Relaxed structures from a DFT study of the reaction Cu(hfac)(cod)* → Cu(cyclo[CH2CH2CHCHCH2CHCHCH])(hfac)* + H* on Al-terminated θ-CuAl2(001) precovered with 1.6 CH3CH(CH2)CH3 per nm²

They can include metastable forms and reference structures, such as a clean host or a free molecule. Learned potentials proposed many of the starting structures, and made any amorphous part.

A slab (Al80C12Cu30H27), relaxed in rev-vdW-DF2 with the first 60 atoms held:
149
Lattice="13.5152 0 0 0 13.5152 0 0 0 25" pbc="T T F"
Al 2.275 0.068 6
Al 5.474 0.428 6
Al 13.447 2.275 6
Al 3.131 2.635 6
Al 7.681 2.771 6
Al 10.88 3.131 6
Al 5.338 4.978 6
Al 8.537 5.338 6
Al 13.087 5.474 6
Al 2.771 5.834 6
Al 10.744 7.681 6
Al 0.428 8.041 6
Al 4.978 8.177 6
Al 8.177 8.537 6
Al 2.635 10.384 6
Al 5.834 10.744 6
Al 10.384 10.88 6
Al 0.068 11.24 6
Al 8.041 13.087 6
Al 11.24 13.447 6
Cu 0 0 7.218
Cu 9.461 1.352 7.218
Cu 5.406 2.703 7.218
Cu 1.352 4.055 7.218
Cu 10.812 5.406 7.218
Cu 6.758 6.758 7.218
Cu 2.703 8.109 7.218
Cu 12.164 9.461 7.218
Cu 8.109 10.812 7.218
Cu 4.055 12.164 7.218
Al 3.987 0.924 8.435
Al 7.186 1.284 8.435
Al 11.736 1.419 8.435
Al 1.419 1.779 8.435
Al 9.393 3.627 8.435
Al 12.591 3.987 8.435
Al 3.627 4.122 8.435
Al 6.826 4.482 8.435
Al 1.284 6.33 8.435
Al 4.482 6.69 8.435
Al 9.033 6.826 8.435
Al 12.232 7.186 8.435
Al 6.69 9.033 8.435
Al 9.889 9.393 8.435
Al 0.924 9.529 8.435
Al 4.122 9.889 8.435
Al 12.096 11.736 8.435
Al 1.779 12.096 8.435
Al 6.33 12.232 8.435
Al 9.529 12.591 8.435
Cu 0 0 9.653
Cu 9.461 1.352 9.653
Cu 5.406 2.703 9.653
Cu 1.352 4.055 9.653
Cu 10.812 5.406 9.653
Cu 6.758 6.758 9.653
Cu 2.703 8.109 9.653
Cu 12.164 9.461 9.653
Cu 8.109 10.812 9.653
Cu 4.055 12.164 9.653
Al 2.286 0.09 10.802
Al 5.522 0.431 10.774
Al 13.437 2.268 10.826
Al 3.139 2.622 10.819
Al 10.903 3.116 10.789
Al 5.317 4.987 10.796
Al 13.086 5.481 10.82
Al 2.781 5.826 10.813
Al 10.707 7.685 10.801
Al 0.41 8.023 10.798
Al 4.998 8.203 10.804
Al 8.198 8.52 10.79
Al 2.57 10.402 10.787
Al 5.845 10.742 10.824
Al 10.398 10.884 10.816
Al 8.049 13.103 10.831
Al 11.24 13.412 10.79
Al 7.687 2.752 10.869
Al 8.547 5.346 10.854
Al 0.003 11.259 10.895
Cu 9.431 1.327 12.135
Cu 5.436 2.688 12.138
Cu 1.344 4.044 12.141
Cu 10.792 5.432 12.132
Cu 6.786 6.765 12.128
Cu 2.708 8.109 12.116
Cu 12.137 9.49 12.144
Cu 8.119 10.835 12.12
Cu 4.066 12.154 12.106
Cu 13.508 13.499 12.144
Al 6.894 4.467 13.011
Al 9.802 9.202 13.004
Al 6.387 12.44 12.982
Al 9.767 12.515 13.009
Al 4.015 0.911 13.09
Al 11.719 1.412 13.094
Al 1.512 1.74 13.072
Al 9.403 3.615 13.058
Al 12.548 3.913 13.073
Al 3.649 4.171 13.077
Al 1.22 6.351 13.071
Al 4.482 6.659 13.075
Al 12.248 7.19 13.071
Al 6.71 9.039 13.102
Al 0.937 9.548 13.058
Al 4.203 9.864 13.052
Al 1.8 12.041 13.054
Al 7.249 1.463 13.511
Al 8.933 6.587 13.516
Al 12.327 11.664 13.531
H 11.996 9.053 15.441
C 7.344 1.702 15.514
H 6.561 5.411 15.466
C 9.09 6.6 15.527
C 12.539 11.776 15.535
H 7.765 12.43 15.474
H 9.331 0.854 15.727
H 7.527 2.773 15.704
H 10.185 6.684 15.678
H 12.404 12.86 15.724
H 6.328 1.495 15.905
H 8.675 7.575 15.855
H 10.536 11.043 15.907
H 0.056 11.536 15.851
H 8.849 4.51 16.005
C 8.373 0.86 16.291
C 8.534 5.488 16.425
C 11.924 9.495 16.448
C 11.538 10.974 16.381
C 7.914 12.923 16.45
C 7.007 5.515 16.473
H 6.652 6.477 16.88
H 12.908 9.376 16.935
H 11.188 8.909 17.021
H 8.646 12.328 17.015
H 6.952 12.883 16.989
H 6.602 4.706 17.101
H 9.059 2.495 17.569
C 8.66 1.474 17.666
H 10.206 5.514 17.833
C 9.107 5.588 17.844
C 11.419 11.555 17.795
H 11.113 12.612 17.766
H 9.391 0.875 18.233
H 7.734 1.53 18.262
H 8.839 6.556 18.297
H 12.39 11.502 18.314
H 10.682 11.001 18.4
H 8.717 4.79 18.496
